DFT results

| compound | symmetry | system | theory | near-Fermi-level density of states (DOS, window half-width ≈ 0.4 eV) [states/eV per atom] |
|---|---|---|---|---|
| PdPt5 | P4/mmm, No. 123 | - | SG4 | 1.615 |
| In4Au4AgNi7 | P-43m, No. 215 | - | HSE06 | 0.377 |
| Sn6CuNi | R-3, No. 148 | Co atom occupying a Ni lattice site, 1/4 substitution | BLYP | 0.488 |
| Nb2Ta | Cmmm, No. 65 | neutral Ta-on-Nb antisite (next to 8 Nb), supercell of 24 atoms | PBEsol | 1.355 |